Calculated properties

## rhombohedral CrBr3
r²SCAN+rVV10 results
lowest ω_opt(Γ) (< 0 if imaginary): 74.36 cm^-1

## L10 NiFe, under 10 GPa pressure
GGA-PBEsol results
lowest ω_opt(Γ) (< 0 if imaginary): 228.6 cm^-1

## LaCuHf2O6 [P4/mmm, #123]
CHGNet 0.3.0 (machine-learned potential) results
lowest ω_opt(Γ) (< 0 if imaginary): -130.7 cm^-1

## β-NiZn [Pm-3m, #221], -2.4% uniaxial deformation along [001]
MACE-MPA-0 (machine-learned potential) results
lowest ω_opt(Γ) (< 0 if imaginary): 209.2 cm^-1